Calculated properties

DFT (r2SCAN) gives a (11$\bar{2}$)-oriented surface of monoclinic Y$_{6}$P$_{2}$TeSe$_{3}$ [#12] (top layer Y$_{6}$P$_{2}$TeSe$_{3}$, then Y$_{6}$P$_{2}$TeSe$_{3}$) a tensile surface stress averaged over directions of 1.5 N/m.